Simulation summary

compound  symmetry  system  method  remark  result
diamond cubic silicon  -  substitutional palladium impurity, spin state with total moment 1 μB for defect charge +1 and 0 μB for defect charge 0  HISS + one-dimensional multiphonon theory with HSE06 coupling  the spin is unsure; a lower electronic state was found; the carrier changes its orbital on the way; such values missed their lab check badly, and real capture can be far faster  hole-capture cross section of the 0 charge state at 300 K, direct multiphonon process 4.7e-16 cm²
InGaZnO4 (IGZO)  P2/m  phosphorus substitutional on oxygen, ordered-cation model, O site with local environment Ga×2, Zn×2, mean 2.03 Å, N↑ − N↓ equivalent to 1 μB at q = +2 and 0 μB at q = +1  HSE06 + one-dimensional multiphonon theory  one charge is never the lowest (negative U); other routes probably dominate; such values missed their lab check badly, and real capture can be far faster  direct non-radiative multiphonon capture cross-section for electrons at 300 K, defect initially in charge state +2 1.4e-16 cm²; direct non-radiative multiphonon capture cross-section for electrons at 150 K, defect initially in charge state +2 8.4e-17 cm²; direct non-radiative multiphonon capture cross-section for electrons at 450 K, defect initially in charge state +2 2.1e-16 cm²; electron trapping coefficient at 300 K via direct multiphonon emission, trap charge state +2 prior to capture 3.4e-09 cm³/s; thermal activation energy of σn near 300 K, electron capture at q = +2 0.03 eV
wurtzite gallium nitride  P6_3mc  defect pair of an arsenic substitutional on nitrogen and a gallium vacancy defect, spin state with total moment 0 μB for defect charge -1 and 1 μB for defect charge -2  r2SCAN + one-dimensional multiphonon theory with HSE06 coupling  the same atoms are lower as another defect; one charge is never the lowest (negative U); other routes probably dominate; such values missed their lab check badly, and real capture can be far faster  hole-capture cross section of the -2 charge state at 300 K, direct multiphonon process 1.2e-23 cm²
monoclinic hafnium oxide  P2_1/c  nitrogen substitutional on oxygen, at the O site with 3 Hf neighbors (average distance 2.08 Å), spin moment 0 μB in the +3 charge state and 1 μB in the +2 charge state, with the +3 charge state in a metastable structure  HSE06 + one-dimensional multiphonon theory  one charge is never the lowest (negative U); a lower electronic state was found; the host also self-traps holes; the repulsion is overstated; such values missed their lab check badly, and real capture can be far faster  hole-capture cross section of the +2 charge state at 300 K, direct multiphonon process 2.2e-21 cm²; hole-capture cross section of the +2 charge state at 150 K, direct multiphonon process 7.2e-24 cm²; hole-capture cross section of the +2 charge state at 450 K, direct multiphonon process 3.6e-20 cm²; hole trapping coefficient at 300 K via direct multiphonon emission, trap charge state +2 prior to capture 1.4e-14 cm³/s; apparent activation energy Eσ for hole capture at charge +2, from the cross-section near 300 K 0.20 eV
bixbyite In2O3  Ia-3  Bi on In's site, on the In site with 6 O neighbours at a mean 2.19 Å, net spin 0 μB at charge +2 and 1 μB at charge +1, in a metastable form at charge +2  HISS + one-dimensional multiphonon theory with HSE06 coupling  from an extrapolated curve; near or past the s-wave limit, so it only shows fast capture; such values missed their lab check badly, and real capture can be far faster  direct non-radiative multiphonon capture cross-section for electrons at 300 K, defect initially in charge state +2 5.3e-12 cm²
beta-silicon nitride  -  bismuth substitutional on silicon, spin state with total moment 0 μB for defect charge +1 and 1 μB for defect charge 0  HISS + one-dimensional multiphonon theory with HSE06 coupling  one charge is never the lowest (negative U); such values missed their lab check badly, and real capture can be far faster  hole-capture cross section of the 0 charge state at 300 K, direct multiphonon process 5.7e-22 cm²
wurtzite ZnO  P63mc  vacancy of O next to interstitial H, net spin 0 μB at charge +3 and 1 μB at charge +2, in a metastable form at charge +3  r2SCAN + one-dimensional multiphonon theory with HSE06 coupling  one charge is never the lowest (negative U); the pair isn't bound at some charges; one vibration describes it poorly; from an extrapolated curve; near or past the s-wave limit, so it only shows fast capture; such values missed their lab check badly, and real capture can be far faster  direct non-radiative multiphonon capture cross-section for electrons at 300 K, defect initially in charge state +3 2.4e-11 cm²
low quartz (silica)  -  arsenic substitutional on oxygen, spin state with total moment 0 μB for defect charge +1 and 1 μB for defect charge 0  HSE06 + one-dimensional multiphonon theory  the spin is unsure; a lower state was found; such values missed their lab check badly, and real capture can be far faster  hole-capture cross section of the 0 charge state at 300 K, direct multiphonon process 6.4e-22 cm²; hole-capture cross section of the 0 charge state at 150 K, direct multiphonon process 3.2e-22 cm²; hole-capture cross section of the 0 charge state at 450 K, direct multiphonon process 1.6e-21 cm²; hole trapping coefficient at 300 K via direct multiphonon emission, trap charge state 0 prior to capture 3.7e-15 cm³/s; apparent activation energy Eσ for hole capture at charge 0, from the cross-section near 300 K 0.05 eV
alpha-alumina  R-3c  iridium substitutional on aluminum, spin state with total moment 1 μB for defect charge +1 and 0 μB for defect charge 0  DD-r2SCAN + one-dimensional multiphonon theory with HSE06 coupling  such values missed their lab check badly, and real capture can be far faster  hole-capture cross section of the 0 charge state at 300 K, direct multiphonon process 5.9e-23 cm²
cubic gallium arsenide  -  gallium vacancy defect, spin state with total moment 3 μB for defect charge 0 and 2 μB for defect charge -1  DD-r2SCAN + one-dimensional multiphonon theory with HSE06 coupling  the spin is unsure; the carrier changes its orbital on the way; from an extrapolated curve; other routes probably dominate; such values missed their lab check badly, and real capture can be far faster  direct non-radiative multiphonon capture cross-section for electrons at 300 K, defect initially in charge state 0 3.1e-24 cm²
wurtzite AlN  P63mc  Hg on Al's site, net spin 2 μB at charge +1 and 1 μB at charge 0  DD-r2SCAN + one-dimensional multiphonon theory with HSE06 coupling  from an extrapolated curve; other routes probably dominate; such values missed their lab check badly, and real capture can be far faster  hole-capture cross section of the 0 charge state at 300 K, direct multiphonon process 3.6e-18 cm²
4H-SiC  P63mc  F on C's site, on the quasi-cubic site of C, net spin 0 μB at charge +1 and 1 μB at charge 0  HISS + one-dimensional multiphonon theory with HSE06 coupling  from an extrapolated curve; near or past the s-wave limit, so it only shows fast capture; such values missed their lab check badly, and real capture can be far faster  direct non-radiative multiphonon capture cross-section for electrons at 300 K, defect initially in charge state +1 5.3e-13 cm²